Within DFT-PBEsol, Li_Al in w-AlN (charge state -2) is found to have a distance from Li to N (the 3 nearest N) of 2.00 Å, a stretching force constant between Li and N (the 3 nearest N) of 2.1 eV/Å², a distance from Li to N (the 4th nearest N) of 2.05 Å and a stretching force constant between Li and N (the 4th nearest N) of 1.4 eV/Å².